Crystal & Symmetry & Case & Theory & Result \\
\hline
Cd2SnPbAs2Sb2 & P1 & - & DFT (r2SCAN) & atomic volume 32 Å³ per atom \\
KSrNb2O6F & Immm & - & hybrid DFT (HSE06) & theoretical widest band gap in the vicinity of the Fermi level 3.397 eV; theoretical energy separation between the highest filled and lowest empty states 3.397 eV \\
Hf$_{3}$SnS$_{8}$ & P2/m & sheet, 1 monolayer & r2SCAN+rVV10 & theoretical electronic band gap 1.3 eV \\
MgZn$_{2}$N$_{2}$ & P$\bar{3}$m1 & (11$\bar{2}$0) surface plane, 6.6 Å slab & r2SCAN+D3(BJ) & surface energy per unit area 1.7 J m⁻² \\